- Ti$_3$Ni$_2$AgAl$_{15}$ (Cm, monoclinic): HSEsol volume 15.4 A^3/atom
- RbMnP (P4/nmm, tetragonal), neutral H$_{i}$, 24-atom host supercell, chemical potentials taken from the elemental phases: DFT (PBEsol) (remark: doubtful: the run may have ended in a false, metastable or unconverged electronic or spin state) E$_{form}$ 0.03 eV
- Ti$_5$InBi$_2$ (C2/c, monoclinic), neutral Vac$_{Bi}$, 32-atom host supercell, chemical potentials taken from the elemental phases: hybrid DFT (HSE06) (remark: doubtful: it includes the strain energy of another functional's geometry) E$_{form}$ 1.93 eV
- ordered Mg$_{0.25}$Zn$_{0.75}$SiN$_2$ (C2, monoclinic): DFT (r2SCAN) volume 10.3 A^3/atom
- ScBiO$_3$ (Pnma, orthorhombic), (100) facet, t$_{film}$ = 8.8 Å: hybrid DFT (HSE06) electron affinity 2.89 eV
- YFe6Si6 (P6/mmm): DFT (PBEsol) min. optical phonon freq. at Γ (imag. as negative) 137.4 cm⁻¹
- RbHgTlCl$_6$ (P312, trigonal), neutral Tl$_{i}$, 27-atom host supercell, chemical potentials taken from the elemental phases: r2SCAN+D3(BJ)-ATM E$_{form}$ -0.43 eV
- CaRu$_4$Sn$_6$ (I$\bar{4}$2m, tetragonal), (001) facet, t$_{film}$ = 14.7 Å: rMS-RPBEl E$_{vac}$ − E$_F$ 4.46 eV
- YbAgSe2 (P212121), Pb substituting for Ag, 1 in 8: SCAN+rVV10 (remark: doubtful) density of states within about 0.4 eV of the Fermi energy 0.245 states/eV per atom
- CeH2P2O6 (P-3m1): DFT-LDA (remark: doubtful: it includes the strain energy of another functional's geometry) ΔH$_f$ -2.29 eV atom⁻¹
- silver chloride (R3m, rhombohedral): hybrid DFT (HSE06) calculated largest gap near E$_F$ 2.718 eV, calculated occupied-unoccupied gap 2.718 eV; vs measured: AgCl (Fm-3m): band gap 3.2 eV (298 K)
- stannite Cu2CdGeSe4 (I-42m): mBJ onset of the high-absorption region (α ≥ 10/μm) 1.462 eV, reflectivity at 589 nm 23.91 %, 589 nm refractive index 2.631, optical extinction coefficient at a wavelength of 589 nm 0.804, 193 nm refractive index 2.180, optical extinction coefficient at a wavelength of 193 nm 1.699
- MgCd2Hg2S5 (Imm2), (100) surface, 8.2 Å film: DFT (r2SCAN) γ$_{surf}$ 0.40 J m-2
- PtBi$_2$Se (R$\bar{3}$m, rhombohedral): TM (remark: doubtful: it includes the strain energy of another functional's geometry) ΔH$_f$ -0.21 eV atom⁻¹
- MoSTe (Pmmn, orthorhombic), 2D sheet, 1 monolayer: r2SCAN+D3(BJ)-ATM electron affinity 4.05 eV
- NdSbTe (P4/nmm), (001) surface, 9.2 Å film: MACE-MPA-0 (machine-learned potential) γ$_{surf}$ 0.31 J m-2
- copper(I) tetracyanoborate (P$\bar{4}$3m, cubic), Au$_{Cu}$, 1/4 substitution: DFT (r2SCAN) unit cell dimension a 5.463 Å, average distance from the dopant site to its 4 nearest neighbors 2.361 Å, volume change per atom 4.219 %
- ordered RuGe$_{0.5}$Si$_{0.5}$ (Fm$\bar{3}$m, cubic), Fe$_{Ru}$, 1/16 substitution: DFT (r2SCAN) substitution energy E$_{sub}$ 1.20 eV
- Sr$_2$In$_2$Al (C2/m, monoclinic), (100) facet, t$_{film}$ = 10.4 Å: r2SCAN+rVV10 γ$_{surf}$ 1.01 J m-2
- aluminum nitride, Ir$_{Al}$, 1/24 substitution: PBEsol+SOC (remark: doubtful: differences from other cells or methods may come from unequal k-meshes, smearings or other settings) largest atomic spin magnetic moment 1.045 μ_B
- Y$_2$Pd$_5$PtSi (Cm, monoclinic): DFT (r2SCAN) density of states within about 0.4 eV of the Fermi energy 0.323 states/eV per atom
- Mn$_3$Fe$_9$Co$_2$Ni (Cm, monoclinic): MEAM (force field) volume 11.7 A^3/atom
- Y$_2$ZrRh$_3$ (P$\bar{3}$m1, trigonal), (10$\bar{1}$0) facet, t$_{film}$ = 16.3 Å: r2SCAN+SOC calculated band gap 0.00 eV
- Sc$_2$HfRu$_3$ (P4/mmm, tetragonal): DFT (r2SCAN) unit cell dimension a 3.206 Å, c 9.611 Å